First-principles data

formula & space group & system & lab value & functional & remark & result \\
\hline
TaTi3Si4 & Pmmm & - & - & TPSS & doubtful: it includes the strain energy of another functional's geometry & E$_f$ -0.5 eV atom⁻¹ \\
TiSiO4 & R-3m & - & - & SevenNet-l3i5 (machine-learned potential) & - & elastic stiffness coefficient c$_{44}$ 22.65 GPa; VRH Poisson's ratio 0.389; polycrystalline longitudinal sound velocity 8.718 km s⁻¹; polycrystalline transverse sound velocity 3.711 km s⁻¹; Debye temperature from elastic constants 452.9 K \\
mikasaite (Fe$_2$S$_3$O$_{12}$) & - & - & Fe2S3O12 (monoclinic, P21/c): ordered moment = 4.52 μB (for Fe, neutron diffraction) & PBE & - & maximum spin magnetic moment on a single atom 3.975 μ_B \\
MgScAgTl & F-43m & - & - & PBE & - & volume per atom 21 A^3/atom \\
IrCoSi$_4$ & R$\bar{3}$m & under an applied pressure of 16 GPa & - & LAK & - & DOS within ~0.4 eV of E$_F$ 0.276 states/eV per atom \\
LaIn$_3$ & Pm$\bar{3}$m & - & - & r2SCAN+D3(BJ) & doubtful & Fermi velocity averaged over the Fermi surface 6.089 10⁵ m/s \\
vanadium diselenide (VSe$_2$) & P$\bar{3}$m1 & - & - & LDA & not the ground state & DOS within ~0.2 eV of E$_F$ 0.749 states/eV per atom; Fermi velocity averaged over the Fermi surface 3.269 10⁵ m/s; maximum spin magnetic moment on a single atom 0.000 μ_B \\
beta-sodium disulfide & P6$_3$/mmc & +1% biaxial strain parallel to (0001) & - & PBEsol & - & calculated lowest direct bandgap 1.227 eV \\